{"compound": "gaseous Si(OMe)3(dmae)", "system": "name: (2-dimethylaminoethoxy)trimethoxysilane", "method": "G0W0@ωB97X-D3(BJ)//ωB97X-D3(BJ)", "BE of occupied level 19 (levels counted from the highest, degeneracies grouped) [eV]": 17.8, "BE of occupied level 20 (levels counted from the highest, degeneracies grouped) [eV]": 19.3}
{"compound": "gaseous CoCp(SMe2)", "system": "name: (cyclopentadienyl)(dimethyl sulfide)cobalt", "method": "G0W0@ωB97X-D3(BJ)//ωB97X-D3(BJ)", "remark": "not checked against measurements", "BE of occupied level 19 (levels counted from the highest, degeneracies grouped) [eV]": 14.9, "BE of occupied level 20 (levels counted from the highest, degeneracies grouped) [eV]": 15.2, "BE of occupied level 21 (levels counted from the highest, degeneracies grouped) [eV]": 15.9, "BE of occupied level 22 (levels counted from the highest, degeneracies grouped) [eV]": 16.7, "BE of occupied level 23 (levels counted from the highest, degeneracies grouped) [eV]": 17.2, "BE of occupied level 24 (levels counted from the highest, degeneracies grouped) [eV]": 20.3}